Computed values

formula; symmetry; system; method; remark; V/N [Å3/atom]
ordered GaTe0.25Se0.5S0.25; Cm, monoclinic; -; rev-vdW-DF2; -; 24.1
gallium aluminum nitride Ga5AlN6; Cm, monoclinic; +4.5% (100) biaxial strain; PET-MAD-S 1.6 (machine-learned potential); -; 11.9
vanadium iron nitride VFeN2; P-4m2, tetragonal; -; DFT (PBE); -; 10.2
ordered Sr0.5Ca0.5S; P4/mmm, tetragonal; -; rVV10; -; 25.6
InBNP; P3m1, trigonal; -; DFT-LDA; -; 14.4
Co4InBi; P-6m2; at 12 GPa; PET-OMat-S (machine-learned potential); -; 13.5
indium gallium magnesium oxide InGaMgO4; R3m, rhombohedral; -; SevenNet-0 (machine-learned potential); -; 12.0
Ge5Si7; P3m1, trigonal; uniaxial strain ∥ [1-100]: -2%; PET-OMAD-S (machine-learned potential); -; 20.8
LiBiPb2O6; R3; -1% biaxial strain in the (0001) plane; PET-MAD-S 1.6 (machine-learned potential); -; 13.8
MoPBr; P-6m2, hexagonal; -; PBE+D3(BJ); -; 17.8
CoAl intermetallic; P6_3/mmc, hexagonal; ferromagnetic; r2SCAN meta-GGA; doubtful; 12.0
NbNCl; Pmn2_1, orthorhombic; -; rev-vdW-DF2; -; 18.8